DFT (r2SCAN) run on CrZrV₂O₆ (R3) finished: mean linear thermal expansion at 300 K in the full quasi-harmonic approximation by r2SCAN = 5.1 10⁻⁶/K, share of the positive part of the expansion at 300 K that modes with a negative Grüneisen parameter cancel, by r2SCAN = 1 %, ratio of the lattice thermal conductivity to the linear expansion at 300 K in r2SCAN = 3.12 MW/m
DFT (r2SCAN) run on DyYbMg6 (P4/mmm) finished: mean linear thermal expansion at 300 K in the full quasi-harmonic approximation by r2SCAN = 20.9 10⁻⁶/K, share of the positive part of the expansion at 300 K that modes with a negative Grüneisen parameter cancel, by r2SCAN = 0.00 %, product of Young's modulus and the square of r2SCAN's mean linear expansion at 300 K = 24.6 J/(m³ K²)
DFT (r2SCAN) run on orthorhombic cobalt ditelluride finished: mean linear thermal expansion at 300 K in the full quasi-harmonic approximation by r2SCAN = 13.6 10⁻⁶/K, share of the positive part of the expansion at 300 K that modes with a negative Grüneisen parameter cancel, by r2SCAN = 0.00 %, mismatch between 21 × 10⁻⁶/K and the mean linear thermal expansion at 300 K by r2SCAN = 8.4 10⁻⁶/K
DFT (r2SCAN) run on L12 Ni₃Sn finished: mean linear thermal expansion at 300 K in the full quasi-harmonic approximation by r2SCAN = 12.9 10⁻⁶/K, share of the positive part of the expansion at 300 K that modes with a negative Grüneisen parameter cancel, by r2SCAN = 0.00 %
DFT (r2SCAN) run on rutile chromium(IV) oxide (P4₂/mnm) finished: mean linear thermal expansion at 300 K in the full quasi-harmonic approximation by r2SCAN = 6.0 10⁻⁶/K, share of the positive part of the expansion at 300 K that modes with a negative Grüneisen parameter cancel, by r2SCAN = 1 %, mismatch of the mean linear thermal expansion from 300 to 1000 K with 11 × 10⁻⁶/K by r2SCAN = 3.4 10⁻⁶/K [measured: linear thermal expansion coefficient = 18.7 10⁻⁶/K (rutile, in the basal plane, 298 K)]
DFT (r2SCAN) run on FeAl₃N₄ (P6₃mc) finished: mean linear thermal expansion at 300 K in the full quasi-harmonic approximation by r2SCAN = 3.0 10⁻⁶/K, share of the positive part of the expansion at 300 K that modes with a negative Grüneisen parameter cancel, by r2SCAN = 4 %